Calculated properties

- adsorbed Al 2-mer on clean rutile-type TiO2(110), prior to any reaction with the substrate: r2SCAN+rVV10 (remark: this method missed its lab check; an atom lies within the surface; the lowest form lies wholly beneath the top layer; the two forms lie at unlike depths, so it's no preference of shape; depends on the slab's thickness) energy change on going from the flat-lying to the heaped or upright form 3.92 eV
- zinc-blende BN, C(N)-Mg(B), minimum-energy configuration at every charge state: HSE06 (remark: it may have changed its form; not checked against measurements) thermodynamic transition level 0/-1 above the valence band edge for -2% biaxial strain on (001), in the most stable defect orientation 1.762 eV
- a single Nb adatom on Nb(100): r2SCAN+rVV10 d(ad–Nb), shortest, most stable site 2.60 Å, adatom height at the lowest-energy site, relative to the outermost atom of the clean surface 1.55 Å, QTAIM (Bader) charge at the minimum-energy site -0.33 e, abs(ms) of the adatom from Hirshfeld partitioning, lowest-energy adsorption site 0.00 μ_B
- SiMe2Cl2 adsorbed on bare monoclinic ZrO2(-111), molecular adsorption, coverage 0.75 nm⁻²: r2SCAN+rVV10 (remark: at best metastable, as a reacted form is lower in r2SCAN+rVV10) minimum Cl-Zr distance between adsorbate Cl and surface Zr 2.98 Å, largest adsorption-induced change in Si-Cl bond length 0.028 Å
- amorphous Ga-Zn-O with Ga:Zn = 5:1, O atom (bonded to 3 Ga; 2.73 Å from the defect) (the higher in coupling of 2 such) at an O vacancy with one H 2.9 Å away (charge -1; as H on metal; the missing O was bonded to 3 Ga; the metals nearest to the vacant site are Ga at 1.5 Å, Ga at 1.6 Å, Ga at 2.1 Å, Ga at 3.1 Å and Ga at 3.5 Å): HSE06 on r2SCAN geometries (remark: such values missed their lab check; a learned potential made the glass; metals trap two of the electrons) ¹⁷O quadrupole coupling constant (C_Q) 5.94 MHz
- Cl adatom on a freestanding SnO monolayer: r2SCAN+rVV10 (remark: one charge is never the lowest in HSE06 (negative U); such values missed their lab check) charge-state transition level (+/0) referenced to the VBM 1.41 eV, charge-state transition level (+/0) under the CBM 2.01 eV, position of the +1/0 defect transition level relative to E_vac -4.45 eV, charge-state transition level (0/−) referenced to the VBM 1.08 eV, charge-state transition level (0/−) under the CBM 2.34 eV, position of the 0/-1 defect transition level relative to E_vac -4.78 eV
- the gas-phase reaction LaCp2(OtBu) → LaCp2 + OtBu: a collision-limit estimate on r2SCAN-D4//PBE0-D3(BJ) (remark: not checked against measurements) upper-bound log10 k(p→∞) at 200 °C, with k in s⁻¹ -31.0, upper-bound log10 k(p→∞) at 300 °C, with k in s⁻¹ -22.2, upper-bound log10 k(p→∞) at 400 °C, with k in s⁻¹ -16.0
- [Te(C2H3O2)(OH)3(H2O)](aq), distorted square pyramidal, singlet, ligand bound by 1 carboxyl O; ligand, in any protonation state: acetate: B3LYP-D4/C-PCM with no outer waters length of the O–H bond to the most positive H atom 0.971 Å, zero-point energy 298.4 kJ/mol, CN_Te 5
- splitting of surface-bound AlI3 into adsorbed AlI2 and one iodine adatom on the aluminum-terminated (110) face of Al3Ti precovered with 17.9 titanium atoms per square nanometer, supercell area of 1.4 nm²: harmonic transition-state theory on rev-vdW-DF2 (remark: this method missed its lab check on clean surfaces' barriers; the surface itself rearranges; the program warned about an electronic state; the saddle is mainly another motion than the bond's breaking; may be too fast, as any rise to the separated fragments isn't counted; further bonds break past the saddle) log10 γ at 300 °C, γ = reaction probability per gas-surface collision 0.0
- a-In–Ga–Zn–O with cation ratio In:Ga:Zn = 3:2:1, O atom (bonded to 2 In and 1 Zn at 1.98 to 2.12 Å), undefected host, quenched structure no. 5: r2SCAN with semicore states (remark: such values missed their lab check; a learned potential made the glass) ¹⁷O quadrupole coupling constant (C_Q) -3.80 MHz
- atomic H adsorbed on Ru(0001) precovered with 1.3 cod per nm², 1.59 nm² cell, cod: 1,5-cyclooctadiene: rev-vdW-DF2 (remark: this method missed its lab check on clean surfaces) formation energy referenced to gas-phase H2 -0.61 eV
- a-In–Ga–Zn–O with cation ratio In:Ga:Zn = 5:1:3, O atom (neighbours Ga at 1.79 Å (which has 4 O), Zn at 1.92 Å (5 O), In at 2.20 Å (6 O)), quenched structure 5, no defects, broadening of 1 eV, energy axis shifted so the ZnO peak matches experiment: r2SCAN with half a core hole (remark: not checked against measurements; a learned potential made the glass) O K-edge absorption cross section at the 1st of 2 peaks 1.20 Mb, X-ray absorption cross-section σ at the 2nd of 2 O K-edge peaks 0.94 Mb
- a-In–Ga–Zn–O with cation ratio In:Ga:Zn = 4:1:1, O atom (bonded to 4 In; to 3 In without the defect; 2.77 Å from the defect) at an O vacancy holding one H (charge -1; as H on metal; the missing O was bonded to 4 In; nearest metals In at 1.9 Å, In at 1.9 Å, In at 2.2 Å, In at 2.7 Å and In at 3.9 Å): HSE06 on r2SCAN geometries (remark: such values missed their lab check; a learned potential made the glass; it may ionize in a larger cell; metals trap two of the electrons, and in HSE06 such forms are almost never as stable as charge +1) ¹⁷O quadrupole coupling constant (C_Q) 3.10 MHz
- GaN(0001), with NH2 on three in four of the top Ga atoms and NH3 on the rest, etch step *Ga + *NH2 + HF(g) + NH3(g) → *Ga-F + NH3(g) + NH3(g) (HF turning NH2 into NH3, with NH3 as the proton's relay), 1.05 nm² cell: HSE06-D3(BJ)//r2SCAN+rVV10 (remark: not checked against measurements; the polar slab has an unscreened field) E_ads of both molecules together before reaction (negative if bound) -1.05 eV, reaction energy from the separated reactants to the separated products -1.15 eV, overall reaction energy at the most favorable site found, separated reactants to separated products -1.15 eV, energy of the adsorbed products relative to the separated reactants, before desorption -0.34 eV
- ordered Hf0.5Zr0.5O2 (space group Pc, no. 7), Sc(Hf)-V(O), polar orthorhombic phase, Hf and Zr in alternate (001) planes, charge +2, spin 1/2, on the O site with 2 Hf and 1 Zr at a mean 2.11 Å, about C1 symmetry, nucleus: Zr with 7 O at 2.09 to 2.22 Å, 2.17 Å from the atom with the most spin: PBEsol on HSE06 geometries quadrupolar coupling constant of ⁹¹Zr 11.5 MHz, N↑ − N↓ in the atom's Voronoi cell -0.010 electrons
- H interstitial near the interfaces of a ZrO2/SiO2/Si(001) gate stack, depth 1.0 Å into a-ZrO2 from the second SiO2–ZrO2 interface (interface 3), q = +1: 1 O neighbours, q = -1: 2 Zr neighbours: HSE06 (remark: one site in one model; not converged with the cell's size; its depth differs with its charge; this method missed its lab check) thermodynamic transition level ε(+1/-1) relative to the Si valence band maximum 0.49 eV, separation of the Si conduction-band bottom from the +1/-1 charge-state transition level, E_CBM − ε 0.64 eV, (+1/-1) charge transition level above the a-ZrO2 VBM 3.77 eV, (+1/-1) charge transition level below the CBM of amorphous ZrO2 1.30 eV, (+1/-1) charge transition level above the a-SiO2 VBM 4.34 eV, (+1/-1) charge transition level below the CBM of amorphous SiO2 3.14 eV
- gas-phase dissociative ionization e⁻ + AsH(OiPr)2 → AsH(OiPr)⁺ + OiPr + 2 e⁻: B2GP-PLYP-D3(BJ)//ωB97X-D3(BJ) (remark: not checked against measurements) thermochemical threshold Eth(0 K) 10.82 eV
- an adlayer of OH on Rh(100), 1.16 nm² cell: rev-vdW-DF2 (remark: lies above a mixture of thinner and denser layers in rev-vdW-DF2) work function of the adsorbate-covered surface at 5.2 per nm² 5.00 eV, q_Bader per adsorbate (average, 5.2 nm⁻²) -0.42 e, work function of the adsorbate-covered surface at 8.6 per nm² 4.83 eV, q_Bader per adsorbate (average, 8.6 nm⁻²) -0.42 e
- solid Ca(C9H18N)2(tmeda) (C9H18N has SMILES CC1(C)CCCC(C)(C)[N-]1), molecular crystal, space group C2/c, 2 formula units per primitive cell: PBE0-D4//rev-vdW-DF2 (remark: the same calculation in rev-vdW-DF2 missed its lab check on differences between like compounds) electronic sublimation energy (no vibrational corrections) 130.7 kJ/mol, estimated sublimation enthalpy ΔH_sub at 298 K (static ΔE_sub − 2RT) 125.7 kJ/mol, dispersion component (D4) of the static energy of sublimation 137.8 kJ/mol
- Si–Si bond cleavage in the SiGe cluster model SiF3-Si(SiH3)2GeH3 by OH⁻ in aqueous solution, 3 additional explicit water molecules, 1 M etchant, associative mechanism: ωB97M-V/SMD//B3LYP-D4 (remark: this method missed its lab check; no saddle was found, so a constrained structure stands in for it) Gibbs free energy of the first transition state (Si-O bond formation and H transfer) relative to the separated reactants at 25 °C 37.0 kJ/mol
- reaction of BBrI2 with HI to form BI3 and HBr in the gas phase: ωB97M-V//ωB97X-D3(BJ) ΔH_rxn at 298 K 16.2 kJ/mol, reaction Gibbs energy ΔrG at 100 °C and 1 bar 19.9 kJ/mol, reaction Gibbs energy ΔrG at 200 °C and 1 bar 21.0 kJ/mol, reaction Gibbs energy ΔrG at 300 °C and 1 bar 22.1 kJ/mol, reaction Gibbs energy ΔrG at 400 °C and 1 bar 23.3 kJ/mol
- aqueous F⁻ attack on the Si-H bond of Si(SiH3)F2-H, a cluster model of silicon, in the presence of NH4⁺, extra explicit H2O: 3, etchant: 1 mol/L, preassociated, mechanism: associative: DLPNO-CCSD(T)/CBS//B3LYP-D4 plus ωB97M-V/SMD solvation (remark: this method missed its lab check) relative Gibbs energy of the pre-reactive complex (25 °C, separated reactants as zero) 32.5 kJ/mol, Gibbs energy of the first transition state relative to the separated reactants (Si-F forms and Si-O forms, 25 °C) 63.5 kJ/mol, G_rel of the intermediate (adduct, 25 °C, separated reactants as reference) 24.7 kJ/mol, ΔG(TS2) vs. separated reactants (Si-H breaks, 3 H transfers, 25 °C) 85.4 kJ/mol, ΔGPC relative to isolated reactants (T = 25 °C) -103.2 kJ/mol
- wurtzite ZnO(10-10) face after fluorination to 11.9 F atoms per nm², surface Zn atom (bonded to 2 O and 2 F, and to F of the adsorbate; 2.7 Å below the adsorbate-free surface's top heavy atom) beside reacted ClF3 (split into ClF2 (on O and Zn) and F (on Zn)), at a coverage of 0.75/nm²: PBEsol ΔSCF on r2SCAN+rVV10 geometries (remark: its lab check passed, but had no case like this; the surface is metastable, as it has a lower form; other products may be lower) EB(Zn 2p3/2) − EB(substrate Zn 2p3/2) 0.84 eV
- amorphous In-Zn-O with In:Zn = 5:1, O atom (bonded to 3 In; 2.28 Å from the defect) at an O vacancy (charge +2; the missing O was bonded to 3 In; nearest metals In at 1.9 Å, In at 2.1 Å, In at 3.0 Å, In at 3.6 Å and In at 3.7 Å): LAK on r2SCAN geometries (remark: such values missed their lab check; a learned potential made the glass; includes a lasting rearrangement of the glass) ¹⁷O quadrupole coupling constant (C_Q) 5.13 MHz
- amorphous phase of Hf2Si2O5N2, reaction Hf-O + NH3 → Hf-NH2 + H-O of one molecule with one Hf-O bond, at one Hf–O–Hf linkage of 147°, 1.96 Å breaking bond selected for a low-energy final state, target Hf bonded to 6 O, leaving O to 2 Hf: r2SCAN+rVV10 (remark: not checked against measurements; a learned potential made the glass; other bonds change too; the search is unsure in glasses with a metal) pre-reactive complex energy relative to the separated reactants (free molecule and empty glass) -1.48 eV
- lone Pd ad-atom directly on AlN(10-10), with no layer in between: HSE06//r2SCAN+rVV10 (remark: the same calculation in r2SCAN+rVV10 missed its lab check on barriers) adatom migration barrier for hopping in the most favourable direction 0.518 eV, Ed (hopping, second easiest direction) 0.781 eV
- galena (PbS) (space group Fm-3m), Si on S's site: DD-RSH-CAM distance between Si and its nearest neighbor Pb in the -2 charge state 2.84 Å, Δr(Si) from the lattice site, q = -2 0.00 Å
- reaction Al(EtCp)(CH3)2* → Al(CH3)2* + (EtCp)* on Al/Ir-terminated IrAl(110): harmonic transition-state theory on optB88-vdW//rev-vdW-DF2 (remark: the same calculation in rev-vdW-DF2 missed its lab check on barriers; an adsorbate's ring lies on the surface, and has nearly left its metal) decadic logarithm of the forward rate coefficient in s⁻¹ at 200 °C 8.9, decadic logarithm of the forward rate coefficient in s⁻¹ at 300 °C 9.7, decadic logarithm of the forward rate coefficient in s⁻¹ at 400 °C 10.3
- 3C-SiC (space group F-43m) with 0.926% of the Si atoms replaced by In (4.5×10²⁰ cm⁻³), periodically repeated neutral dopants, lattice constants fixed at the undoped r2SCAN values, no SOC: TASK on r2SCAN geometries (remark: not checked against measurements; its carriers are neither clearly free nor bound) spin magnetic moment per dopant atom 0.31 μ_B, mag. moment on the atoms bonded to In 0.07 μ_B
- gaseous ZnH(NHtBu), name: (tert-butylamido)hydridozinc: G0W0@ωB97X-D3(BJ)//ωB97X-D3(BJ) (remark: not checked against measurements) BE of occupied level 2 (levels counted from the highest, degeneracies grouped) 10.9 eV, BE of occupied level 3 (levels counted from the highest, degeneracies grouped) 11.9 eV, BE of occupied level 4 (levels counted from the highest, degeneracies grouped) 12.3 eV, BE of occupied level 5 (levels counted from the highest, degeneracies grouped) 13.0 eV, BE of occupied level 6 (levels counted from the highest, degeneracies grouped) 13.1 eV, BE of occupied level 7 (levels counted from the highest, degeneracies grouped) 13.8 eV
- rutile SnO2 (space group P42/mnm), Zn on Sn's site next to Zn on Sn's site, charge -3, spin 1/2, about Cs symmetry, nucleus: Sn with 6 O at 2.00 to 2.10 Å, 2.1 Å from the atom with the most spin: DD-PBE0 on HSE06 geometries (remark: the isotropic part lacks core polarization) a_iso(¹¹⁹Sn) 224 MHz, anisotropic ¹¹⁹Sn hyperfine coupling constant b (A∥ = a + 2b) 8.71 MHz
- F solute at the Σ3 (111)[1-10] STGB in fcc Al, one impurity atom per 0.83 nm²: r2SCAN (remark: only its sign was checked against measurements) Rice-Wang ΔW_sep per solute, no solute migration to a better surface site after cleavage (< 0 embrittling) -1.33 eV, W_sep(segregated) − W_sep(clean), as-cleaved solute position -0.26 J/m^2